Within r2SCAN, the 21 Ga atoms in non-crystalline In–Ga–Zn oxide with [In]:[Ga]:[Zn] = 1:3:6 (defect-free, quenched sample 2) (remark: such values missed their lab check; a learned potential made the glass) is found to have a ⁷¹Ga C_Q magnitude averaged over all sites of 18.1 MHz, an average absolute nuclear quadrupole coupling constant (C_Q) of ⁷¹Ga for the 16 sites with 4-fold oxygen coordination of 17.8 MHz and an average absolute nuclear quadrupole coupling constant (C_Q) of ⁷¹Ga for the 5 sites with 5-fold oxygen coordination of 19.0 MHz.
The 14 Ga atoms in non-crystalline In–Ga–Zn oxide with [In]:[Ga]:[Zn] = 3:1:1 (defect-free, quenched sample 1) was studied in HSE06 on r2SCAN geometries (remark: such values missed their lab check; a learned potential made the glass), where its ⁷¹Ga C_Q magnitude averaged over all sites equals 17.7 MHz, its average absolute nuclear quadrupole coupling constant (C_Q) of ⁷¹Ga for the 6 sites with 4-fold oxygen coordination equals 16.8 MHz and its average absolute nuclear quadrupole coupling constant (C_Q) of ⁷¹Ga for the 7 sites with 5-fold oxygen coordination equals 17.1 MHz.
Within r2SCAN with semicore states, the 24 Ga atoms in a-InGaZnO4 model prepared by cooling at 3 K/ps (defect-free, quenched sample 2) (remark: such values missed their lab check; a learned potential made the glass) is found to have a ⁷¹Ga C_Q magnitude averaged over all sites of 19.1 MHz, an average absolute nuclear quadrupole coupling constant (C_Q) of ⁷¹Ga for the 21 sites with 4-fold oxygen coordination of 18.7 MHz and an average absolute nuclear quadrupole coupling constant (C_Q) of ⁷¹Ga for the 3 sites with 5-fold oxygen coordination of 21.8 MHz.
The 14 Ga atoms in non-crystalline In–Ga–Zn oxide with [In]:[Ga]:[Zn] = 2:1:2 (defect-free, quenched sample 4) was studied in HSE06 on r2SCAN geometries (remark: such values missed their lab check; a learned potential made the glass), where its ⁷¹Ga C_Q magnitude averaged over all sites equals 16.5 MHz, its average absolute nuclear quadrupole coupling constant (C_Q) of ⁷¹Ga for the 10 sites with 4-fold oxygen coordination equals 16.5 MHz and its average absolute nuclear quadrupole coupling constant (C_Q) of ⁷¹Ga for the 3 sites with 5-fold oxygen coordination equals 17.5 MHz.
The 28 Ga atoms in non-crystalline In–Ga–Zn oxide with [In]:[Ga]:[Zn] = 2:2:1 (defect-free, quenched sample 2) was studied in r2SCAN with semicore states (remark: such values missed their lab check; a learned potential made the glass), where its ⁷¹Ga C_Q magnitude averaged over all sites equals 17.2 MHz, its average absolute nuclear quadrupole coupling constant (C_Q) of ⁷¹Ga for the 21 sites with 4-fold oxygen coordination equals 18.2 MHz and its average absolute nuclear quadrupole coupling constant (C_Q) of ⁷¹Ga for the 7 sites with 5-fold oxygen coordination equals 14.3 MHz.
The 6 Ga atoms in non-crystalline In–Ga–Zn oxide with [In]:[Ga]:[Zn] = 5:1:6 (defect-free, quenched sample 2) was studied in HSE06 on r2SCAN geometries (remark: such values missed their lab check; a learned potential made the glass), where its ⁷¹Ga C_Q magnitude averaged over all sites equals 19.1 MHz and its average absolute nuclear quadrupole coupling constant (C_Q) of ⁷¹Ga for the 5 sites with 4-fold oxygen coordination equals 18.2 MHz.
Within LAK on r2SCAN geometries, the 12 Ga atoms in non-crystalline In–Ga–Zn oxide with [In]:[Ga]:[Zn] = 3:1:2 (defect-free, quenched sample 1) (remark: such values missed their lab check; a learned potential made the glass) is found to have a ⁷¹Ga C_Q magnitude averaged over all sites of 15.3 MHz, an average absolute nuclear quadrupole coupling constant (C_Q) of ⁷¹Ga for the 9 sites with 4-fold oxygen coordination of 14.6 MHz and an average absolute nuclear quadrupole coupling constant (C_Q) of ⁷¹Ga for the 3 sites with 5-fold oxygen coordination of 17.2 MHz.
The 24 Ga atoms in amorphous In-Ga-O with In:Ga = 2:1 (defect-free, quenched sample 1) was studied in r2SCAN with semicore states (remark: such values missed their lab check; a learned potential made the glass), where its ⁷¹Ga C_Q magnitude averaged over all sites equals 19.8 MHz, its average absolute nuclear quadrupole coupling constant (C_Q) of ⁷¹Ga for the 15 sites with 4-fold oxygen coordination equals 19.9 MHz and its average absolute nuclear quadrupole coupling constant (C_Q) of ⁷¹Ga for the 9 sites with 5-fold oxygen coordination equals 19.7 MHz.